When an O atom (bonded to 2 In and 1 Ga at 1.93 to 2.10 Å) in amorphous InGaZnO4 of low density (4.75 g/cm³) (defect-free, quenched sample 3) is calculated with r2SCAN with semicore states (remark: such values missed their lab check; a learned potential made the glass), the C_Q(¹⁷O) is 5.48 MHz.